ordered Mg0.75Cd0.25S (No. 215) by HSE -> computed Eg 3.81 eV
LuBiO4 (lutetium bismuth oxide) (No. 13) by r²SCAN -> formation energy -2.18 eV/atom